Simulation summary

thermal ALD of Ru on Ru(0001) from Ru(Me-amd)2(CO)2, then O2, then H2, doses: 10 Pa for 2 s then 100 Pa for 10 s then 100 Pa for 10 s, with 5 s purges, Me-amd: N,N'-dimethylacetamidinate
functional: a mean-field microkinetic model on rev-vdW-DF2 (worse than guessing on published processes)
remark: this model missed its lab check; the model has no sink for the precursor's carbon, so any that stays limits growth; self-limited growth
net areal density of Ru atoms added per cycle at 200 °C: 0.75 atoms/nm²
net areal density of Ru atoms added per cycle at 300 °C: 3.1 atoms/nm²
net areal density of Ru atoms added per cycle at 400 °C: 3.2 atoms/nm²